Calculations on MgPtPd2 [P4/mmm, tetragonal] with HSE12s yield an elastic constant C13 of 138.6 GPa, an elastic constant C33 of 195.9 GPa, an elastic constant C44 of 76.64 GPa, a Hill-averaged Poisson ratio of 0.355, a longitudinal wave velocity of the polycrystalline aggregate of 4.311 km/s and a transverse sound velocity vt of the polycrystalline aggregate of 2.041 km/s.

Calculations on Al7PAs5Sb [R3m] with DFT-PBEsol yield an elastic constant C13 of 37.25 GPa, an elastic constant C33 of 138.4 GPa, an elastic constant C44 of 33.38 GPa, a Hill-averaged Poisson ratio of 0.270, an estimated Vickers hardness (empirical correlation) of 5.776 GPa and a longitudinal wave velocity of the polycrystalline aggregate of 5.771 km/s.

With DFT-r2SCAN, we obtain for CaAl2Te4 [I422, tetragonal] an elastic constant C13 of 15.35 GPa, an elastic constant C33 of 83.07 GPa, an elastic constant C44 of 19.59 GPa and a Hill-averaged Poisson ratio of 0.307.

With DFT-PBEsol, we obtain for MgGdPtGe2 [I-4m2, tetragonal] an elastic constant C13 of 74.65 GPa, an elastic constant C33 of 185.6 GPa, an elastic constant C44 of 65.04 GPa, a highest spin moment of any atom of 6.953 Bohr magnetons, a Hill-averaged Poisson ratio of 0.275 and a longitudinal wave velocity of the polycrystalline aggregate of 4.368 km/s.